{"formula": "Pt4ZnAl3", "sg": "I4/mmm", "xc": "r²SCAN", "field gradient Vzz (Zn) [×10²¹ V/m²]": -2.07, "field gradient's asymmetry (Zn)": 0.00, "quadrupole coupling size (Zn) [MHz]": 6.11, "highest NQR line (Zn) [MHz]": 1.83}
{"formula": "V12MoAl3", "sg": "Pmmm", "xc": "r²SCAN", "field gradient Vzz (Mo) [×10²¹ V/m²]": 3.44, "field gradient's asymmetry (Mo)": 0.86, "quadrupole coupling size (Mo) [MHz]": 1.83, "highest NQR line (Mo) [MHz]": 0.495}
{"formula": "LiAmF4", "sg": "I41/a", "xc": "r²SCAN", "field gradient Vzz (Li) [×10²¹ V/m²]": 0.07, "field gradient's asymmetry (Li)": 0.00, "quadrupole coupling size (Li) [MHz]": 0.068, "highest NQR line (Li) [MHz]": 0.034, "field gradient Vzz (F) [×10²¹ V/m²]": -3.16, "field gradient's asymmetry (F)": 0.16}
{"formula": "thallium arsenic selenide", "sg": "R3m", "xc": "r2SCAN+rVV10", "field gradient Vzz (Tl) [×10²¹ V/m²]": -9.42, "field gradient's asymmetry (Tl)": 0.54, "field gradient Vzz (As) [×10²¹ V/m²]": -15.4, "field gradient's asymmetry (As)": 0.00, "quadrupole coupling size (As) [MHz]": 115, "highest NQR line (As) [MHz]": 57.7}
{"formula": "CaHfZnSb3", "sg": "P2_1/m", "xc": "r2SCAN+rVV10", "field gradient Vzz (Ca) [×10²¹ V/m²]": 0.70, "field gradient's asymmetry (Ca)": 0.81, "quadrupole coupling size (Ca) [MHz]": 0.688, "highest NQR line (Ca) [MHz]": 0.137, "field gradient Vzz (Hf) [×10²¹ V/m²]": 7.46, "field gradient's asymmetry (Hf)": 0.62}
{"formula": "CmMnPO", "sg": "P4/nmm", "xc": "r²SCAN", "field gradient Vzz (Mn) [×10²¹ V/m²]": 2.97, "field gradient's asymmetry (Mn)": 0.13, "quadrupole coupling size (Mn) [MHz]": 23.7, "highest NQR line (Mn) [MHz]": 7.08, "field gradient Vzz (P) [×10²¹ V/m²]": -1.87, "field gradient's asymmetry (P)": 0.11}
{"formula": "Sc2RuGa3", "sg": "R-3m", "xc": "r²SCAN", "field gradient Vzz (Sc) [×10²¹ V/m²]": 1.33, "field gradient's asymmetry (Sc)": 0.00, "quadrupole coupling size (Sc) [MHz]": 7.08, "highest NQR line (Sc) [MHz]": 1.52, "field gradient Vzz (Ru) [×10²¹ V/m²]": 3.77, "field gradient's asymmetry (Ru)": 0.00}
{"formula": "Zr4Fe2N", "sg": "Fd-3m", "xc": "r²SCAN", "field gradient Vzz (Fe) [×10²¹ V/m²]": -1.39, "field gradient's asymmetry (Fe)": 0.10, "field gradient Vzz (N) [×10²¹ V/m²]": 0.38, "field gradient's asymmetry (N)": 0.71, "quadrupole coupling size (N) [MHz]": 0.187, "highest NQR line (N) [MHz]": 0.174}